We ran r2SCAN on C2 Ta2 Zr1 (P3̄m1) and found that its magnetic moment is 0.00 Bohr magnetons per atom.

When S1 Sb2 Se2 (Pnma) is calculated with r2SCAN+rVV10, the volume is 27.0 Å^3/atom.

When Ga1 Ir2 Mn4 Os1 (I4/mmm) is calculated with r2SCAN, the formation energy per atom is -0.36 eV atom⁻¹.

We ran HSE06+D3 on Nb1 O4 Se1 (Pnma) and found that its volume is 13.9 Å^3/atom.

We ran r2SCAN on O1 Sc1 Sr1 (P4/nmm) (remark: the magnetic order is undecided) and found that its largest atom-resolved magnetic moment is 0.22 Bohr magnetons, its magnetic polarization J is 0.02 T, its modulus of the electron spin polarization P(EF) is 10 % and its energy of the lowest non-ferromagnetic order relative to the ferromagnetic state is -4 meV per magnetic atom.

We ran r2SCAN+rVV10 on Br2 Cl4 O1 Ru2(001) (Cm) and found that its surface energy is 0.14 J m⁻².

When Be1 Bi1 O5 Ru1 (P1̄) is calculated with r2SCAN (remark: not an altermagnet, but too close in energy to one to be ranked), the spin polarisation of the current along its most favourable direction is 0.00 %, the max. AM spin splitting is 0.00 eV and the mean altermagnetic band splitting is 0.000 eV.

We ran r2SCAN+rVV10 on O6 Sb2 Ti1 Zn1 (P1̄) and found that its formation energy per atom is -2.07 eV atom⁻¹.

When Co1 Cr1 P3 Pd1 Sr1 (C2/m) is calculated with r2SCAN, the formation energy per atom is -0.67 eV atom⁻¹.

We ran r2SCAN+rVV10 on Cu1 Ga1 Ge2 P4 (P4̄2c) (no spin) and found that its volume is 19.2 Å^3/atom.

We ran r2SCAN+rVV10 on ScIBr (R3m) (remark: the magnetic order is undecided) and found that its largest atom-resolved magnetic moment is 0.55 Bohr magnetons, its magnetic polarization J is 0.13 T and its energy of the lowest non-ferromagnetic order relative to the ferromagnetic state is 0.0 meV per magnetic atom.

We ran r2SCAN+rVV10 on Cu2 Sn1 Ta1 Te5 (C2) and found that its formation energy per atom is -0.18 eV atom⁻¹.

When MgV3Si2O8 (C2/c) is calculated with r2SCAN+U, the bulk modulus B0 is 199 GPa.

We ran r2SCAN+rVV10 on Cu1 Li1 Te1 (P6₃mc) and found that its ρ_calc is 5.90 g/cm3, its signed distance to the hull of all other phases (positive above) is 32 meV/atom and its cohesive energy Ec is 3.33 eV atom⁻¹.

We ran r2SCAN on Se5 Sr2 Y2 (C2/m) (no spin) and found that its formation energy per atom is -2.24 eV atom⁻¹.

We ran r2SCAN+rVV10 on Nb2 Se5 Zn2 (P1) and found that its formation energy per atom is -0.86 eV atom⁻¹.

We ran r2SCAN on Co9 Si1 Ta2(101̄0) (P3̄m1) and found that its WF is 4.58 eV.

We ran r2SCAN+rVV10 on In3 S4 Sb1 (Pnma) and found that its volume is 25.7 Å^3/atom.

We ran r2SCAN on FeN (iron mononitride) (F4̄3m) and found that its formation energy per atom is -0.15 eV atom⁻¹.

When N4 Sc2 Sn3 (Pmm2) is calculated with r2SCAN+rVV10, the formation energy per atom is -0.94 eV atom⁻¹.

We ran r2SCAN on Ga1 N2 Zn1 (R3m) and found that its calculated band gap is 0.00 eV.

When La1 Te3 Y1 (C2/c) (no spin) is calculated with r2SCAN+rVV10, the calculated band gap is 1.15 eV.

We ran r2SCAN+U on ZnV2O4 (I41/a) and found that its largest atom-resolved magnetic moment is 1.50 Bohr magnetons, its magnetic polarization J is 0.00 T and its energy of the lowest non-ferromagnetic order relative to the ferromagnetic state is -27 meV per magnetic atom. Experimentally, ZnV2O4 (Fd-3m) has an ordered moment of 0.8 μB (for V).

When MnScTiO5 (P21/c) is calculated with r2SCAN+U, the volume is 12.1 Å^3/atom.